First-principles data

Formula, System, Functional, Remark, Result
CH2NH(ads) → CH2(ads) + NH(ads) on mixed-terminated (Al/Ru) RuAl(110), -, RPBE//rev-vdW-DF2, -, "reaction barrier measured from the adsorbed reactant 1.16 eV; E_a,app (from the gas-phase reactant) 0.12 eV"
dissociation of adsorbed N2O into adsorbed N2 and O on CO-precovered Ru(0001) (9.8 CO per nm²), slab area 1.02 × 10⁻¹⁴ cm² per cell, rev-vdW-DF2, this method missed its lab check on clean surfaces' barriers, "reaction barrier measured from the adsorbed reactant 0.49 eV; reverse E_a relative to isolated adsorbed products 3.20 eV; E_a,app (from the gas-phase reactant) -0.33 eV; ΔE_a,app (covered − clean), with gas-phase reference states 0.88 eV"
the reaction CH3CH2I* → CH3CHI* + H* on Ni(111), -, RPBE//rev-vdW-DF2, "the path may rise further; only an estimate, as no saddle converged; a reactant or product has no intact minimum; further bonds break past the saddle", "reaction barrier measured from the adsorbed reactant 0.51 eV; E_a,app (from the gas-phase reactant) 0.36 eV"
reaction Mo((CH3)3CN)2(N(CH3)2)* → Mo((CH3)3CN)2* + N(CH3)2* on Si-terminated Mo5Si3(110), -, RPBE//rev-vdW-DF2, -, reaction barrier measured from the adsorbed reactant 0.02 eV